Simulation summary

crystal & space group & case & method & result \\
\hline
Cs2ScAgH6 & Fm-3m & - & HSE06+BSE & binding energy of the lowest Q = 0 exciton 0.728 eV; excitation energy of the lowest-lying bright excitonic state 2.928 eV; n(589 nm) with excitonic effects 2.401 \\
CIN & Pmmn & - & HSE06+BSE & binding energy of the lowest Q = 0 exciton 2.011 eV; n(589 nm) with excitonic effects 1.907 \\
Rb2FeF5 & P4/mmm & - & HSE06+BSE & binding energy of the lowest Q = 0 exciton 2.286 eV; excitation energy of the lowest-lying bright excitonic state 3.362 eV \\
C4H5F3O3 & P-1 & at 4.5 gigapascals & HSE06+BSE & binding energy of the lowest Q = 0 exciton 3.719 eV; excitation energy of the lowest-lying bright excitonic state 5.486 eV; n(589 nm) with excitonic effects 1.631 \\
tetragonal SrHfO3 & I4/mcm & +1.5% strain along [110], no Poisson relaxation & HSE06+BSE & binding energy of the lowest Q = 0 exciton 0.535 eV; n(589 nm) with excitonic effects 2.132 \\
BaNb2O6 & Pmma & - & HSE06+BSE & binding energy of the lowest Q = 0 exciton 0.412 eV; excitation energy of the lowest-lying bright excitonic state 3.444 eV; reflectance at 589 nm 17.46 %; refractive index at 589 nm 2.436 \\
C6H8O4 & P1 & +2.4% equibiaxial strain in (010) & HSE06+BSE & binding energy of the lowest Q = 0 exciton 2.586 eV; excitation energy of the lowest-lying bright excitonic state 4.130 eV \\
Na2AlH5 & P4/mmm & +3.6% biaxial (110) strain at constant perpendicular cell length & HSE06+BSE & binding energy of the lowest Q = 0 exciton 0.748 eV \\
CsK2AsO4 & I-42m & uniaxial strain ∥ [110]: +0.5% & HSE06+BSE & binding energy of the lowest Q = 0 exciton 1.197 eV; n(589 nm) with excitonic effects 1.725 \\
C7H5N & Pc & - & G0W0+BSE & binding energy of the lowest Q = 0 exciton 2.317 eV; excitation energy of the lowest-lying bright excitonic state 4.777 eV; n(589 nm) with excitonic effects 1.763 \\
C4H11NO2Se & Pmn21 & - & G0W0+BSE & binding energy of the lowest Q = 0 exciton 1.823 eV; excitation energy of the lowest-lying bright excitonic state 5.939 eV; n(589 nm) with excitonic effects 1.608 \\
CsHgInCl6 & P312 & - & G0W0+BSE & binding energy of the lowest Q = 0 exciton 1.407 eV; excitation energy of the lowest-lying bright excitonic state 4.221 eV; n(589 nm) with excitonic effects 1.719 \\